Calculated properties

EAM (force field) predicts that the (100) intermetallic Au3Ag7 surface (C2/m) (14.4-Å-thick slab) has a surface energy of 1.25 J/m².
PET-OMat-S (machine-learned potential) gives the (100) surface of ErAgTe2 (P-421m) (3.5 Å film) a surface energy of 0.49 J/m².